When γ-InSe (R3m) with 2 % of the Se atoms substituted by Cl, i.e. 3.4×10²⁰ Cl per cm³ (bulk layered crystal, periodic array of neutral dopants, site beside 3 In (in its layer's upper half, along z), at the undoped r2SCAN+rVV10 lattice, no spin-orbit coupling) is calculated with LAK on r²SCAN+rVV10 geometries (remark: the same calculation in HSE06 missed its lab check; the sampled k-points may miss some valleys), the optical band gap widening (undoped host, same electron concentration, jellium background) is 0.695 eV, the electron effective mass from the plasma frequency (undoped host in jellium, same n) is 0.321 m₀ and the bare free-carrier plasmon energy of the impurity-free host with the same number of added electrons in jellium is 1.21 eV.

We ran r2SCAN on InN (space group P63mc) with 1.39% Sn occupancy of the In sites (4.5×10²⁰ Sn atoms per cm³) (periodic array of neutral dopants, at the undoped r2SCAN lattice, no spin-orbit coupling) (remark: the same calculation in HSE06 missed its lab check) and found that its ΔEBM (pristine host, rigid-band model, equal electron density) is 1.357 eV, its electron optical mass (pristine host, rigid-band model, same carrier concentration) is 0.334 m₀ and its unscreened plasma energy of the undoped host in the rigid-band approximation at the same electron concentration is 1.36 eV.

We ran LAK on r²SCAN geometries on InGaZnO4 (R3m) with Sn on 4% of the Zn sites (4.9×10²⁰ cm⁻³) (crystal with Ga and Zn in separate layers, periodic array of neutral dopants, at the undoped r2SCAN lattice, no spin-orbit coupling) (remark: the same calculation in HSE06 missed its lab check) and found that its ΔEBM (pristine host, rigid-band model, equal electron density) is 1.119 eV, its electron optical mass (pristine host, rigid-band model, same carrier concentration) is 0.417 m₀ and its unscreened plasma energy of the undoped host in the rigid-band approximation at the same electron concentration is 1.80 eV.

When calcium-doped GaSb (F-43m) with a dopant concentration of 5.5×10²⁰ atoms/cm³ (3.12% of the gallium replaced) (periodic array of neutral dopants, at the undoped r2SCAN+rVV10 lattice, site symmetry 3m, no spin-orbit coupling) is calculated with LAK on r²SCAN geometries (remark: the same calculation in HSE06 missed its lab check; another form is close in energy, and other methods may prefer it), the increase in the optical gap ΔEg,opt is 0.378 eV, the hole optical effective mass is 0.361 m₀ and the unscreened plasma frequency is 1.45 eV.

We ran LAK on r²SCAN geometries on GaAlAs2 (P-4m2) with Si on 1.56% of the As sites (3.4×10²⁰ cm⁻³) (ordered alloy, periodic array of neutral dopants, at the undoped r2SCAN lattice, no spin-orbit coupling) (remark: the same calculation in HSE06 missed its lab check) and found that its Burstein–Moss shift ΔEBM (undoped host, rigid bands, same hole concentration) is 0.153 eV, its conductivity effective mass of the undoped host with the same number of holes in the rigid-band model is 0.483 m₀ and its bare plasma frequency ωp of the pristine host under rigid-band p-type doping to the same carrier density is 0.988 eV.